{"compound": "rhombohedral LaAlO3", "system": "Sr atom occupying a La lattice site paired with a Sr atom occupying a La lattice site, most stable configuration of each charge state", "method": "DD-r²SCAN", "remark": "rough, as the host's stress is far from linear; depends on the cell's size; not checked against measurements", "lowest principal elastic dipole moment at charge 0 (positive sign: defect expands the lattice) [eV]": -4.6, "intermediate principal elastic dipole component, charge 0 (sign convention: positive = expansive) [eV]": 9.7, "highest principal component of the elastic dipole tensor, P_max (charge state 0, positive for expansion of the host) [eV]": 16.0}
{"compound": "4H-SiC", "system": "P atom occupying a Si lattice site paired with a Cl atom occupying a C lattice site, most stable configuration of each charge state", "method": "DD-r²SCAN", "remark": "not checked against measurements", "lowest principal elastic dipole moment at charge +1 and E_F = E_v (positive sign: defect expands the lattice) [eV]": 13.5, "middle of the three eigenvalues of the elastic dipole P, charge state q = +1, Fermi level pinned at the VBM, P > 0 for expansion [eV]": 16.3, "largest eigenvalue of the defect force-dipole tensor at charge +1, with the Fermi level at the valence band edge (positive when the defect expands the lattice) [eV]": 19.9}
{"compound": "α-Al2O3", "space_group": "R-3c, #167", "system": "N atom occupying an O lattice site paired with a Hf atom occupying an Al lattice site, most stable configuration of each charge state", "method": "HSE06", "remark": "the supercell may bias an open shell's anisotropy; not checked against measurements", "lowest principal elastic dipole moment at charge -1 and E_F = E_v (positive sign: defect expands the lattice) [eV]": 13.3, "middle of the three eigenvalues of the elastic dipole P, charge state q = -1, Fermi level pinned at the VBM, P > 0 for expansion [eV]": 26.2, "largest eigenvalue of the defect force-dipole tensor at charge -1, with the Fermi level at the valence band edge (positive when the defect expands the lattice) [eV]": 31.5}
{"compound": "alpha-quartz SiO2", "space_group": "P3221", "system": "As on Si's site next to a vacancy of Si, in its lowest form at each charge", "method": "r2SCAN", "remark": "depends on the cell's size; the supercell may bias an open shell's anisotropy; not checked against measurements", "lowest principal elastic dipole moment at charge +1 and E_F = E_v (positive sign: defect expands the lattice) [eV]": -24.2, "middle of the three eigenvalues of the elastic dipole P, charge state q = +1, Fermi level pinned at the VBM, P > 0 for expansion [eV]": 2.7, "largest eigenvalue of the defect force-dipole tensor at charge +1, with the Fermi level at the valence band edge (positive when the defect expands the lattice) [eV]": 13.9}
{"compound": "AlN", "system": "S atom occupying a N lattice site paired with a Ga atom occupying an Al lattice site, most stable configuration of each charge state", "method": "HSE06", "remark": "not checked against measurements", "lowest principal elastic dipole moment at charge +1 and E_F = E_v (positive sign: defect expands the lattice) [eV]": 14.6, "middle of the three eigenvalues of the elastic dipole P, charge state q = +1, Fermi level pinned at the VBM, P > 0 for expansion [eV]": 15.3, "largest eigenvalue of the defect force-dipole tensor at charge +1, with the Fermi level at the valence band edge (positive when the defect expands the lattice) [eV]": 23.8}
{"compound": "m-HfO2", "system": "missing O atom paired with a Lu atom occupying a Hf lattice site, most stable configuration of each charge state", "method": "r2SCAN", "remark": "not checked against measurements", "lowest principal elastic dipole moment at charge +1 and E_F = E_v (positive sign: defect expands the lattice) [eV]": 2.2, "middle of the three eigenvalues of the elastic dipole P, charge state q = +1, Fermi level pinned at the VBM, P > 0 for expansion [eV]": 5.2, "largest eigenvalue of the defect force-dipole tensor at charge +1, with the Fermi level at the valence band edge (positive when the defect expands the lattice) [eV]": 6.5}
{"compound": "alpha-quartz GeO2", "space_group": "P3121, #152", "system": "Y atom occupying a Ge lattice site paired with an Y atom occupying a Ge lattice site, most stable configuration of each charge state", "method": "DD-r²SCAN", "remark": "depends on the cell's size; not checked against measurements", "lowest principal elastic dipole moment at charge 0 (positive sign: defect expands the lattice) [eV]": -0.9, "intermediate principal elastic dipole component, charge 0 (sign convention: positive = expansive) [eV]": 5.4, "highest principal component of the elastic dipole tensor, P_max (charge state 0, positive for expansion of the host) [eV]": 10.8}
{"compound": "GaN", "system": "Si atom occupying a Ga lattice site paired with a Ca atom occupying a Ga lattice site, most stable configuration of each charge state", "method": "HSE06", "remark": "not checked against measurements", "lowest principal elastic dipole moment at charge +1 and E_F = E_v (positive sign: defect expands the lattice) [eV]": 2.5, "middle of the three eigenvalues of the elastic dipole P, charge state q = +1, Fermi level pinned at the VBM, P > 0 for expansion [eV]": 7.5, "largest eigenvalue of the defect force-dipole tensor at charge +1, with the Fermi level at the valence band edge (positive when the defect expands the lattice) [eV]": 11.8}